orthorhombic V$_3$HfCN$_3$ in Amm2 by TM (remark: doubtful: it includes the strain energy of another functional's geometry) → enthalpy of formation -1.13 eV/atom
antiperovskite PtMn$_3$N, lattice fixed to that of Mn$_3$CuN by hybrid DFT (HSE06) → minimum optical phonon frequency ω$_{min}$ at the Γ point (imaginary modes negative) 129.2 cm^-1
tetragonal Pt$_3$YP in P4mm by DFT (r2SCAN) (remark: without LO-TO splitting) → highest optical phonon frequency at Γ 448 cm^-1
monoclinic P$_2$Se in P2$_1$/m by mBEEF → hole effective mass m$_h$* harmonically averaged over directions 0.539 m0